Computed values

Compound & Symmetry & Case & Method & Result \\
\hline
Ba4Ta2O9 & P63/m & -2.4% biaxial strain in the (0001) plane & PET-OMAD-S (machine-learned potential) & strain energy per atom 9.557 meV per atom; average in-plane stress (tensile positive) -3.728 GPa \\
BaCdMn$_2$O$_6$ & P$\bar{6}$m2 & - & PET-OMat-S (machine-learned potential) & lowest zone-centre optic mode frequency (negative when imaginary) -253.5 cm^-1 \\
AlInPSb & R3m & - & DFT-PBEsol & density of states N(E) averaged over approximately E$_F$ ± 0.2 eV 0.081 states/eV per atom \\
AlBN$_2$ & P3m1 & -3.6% biaxial strain parallel to (0001) & hybrid DFT (HSE06) & calculated band-gap energy 4.95 eV \\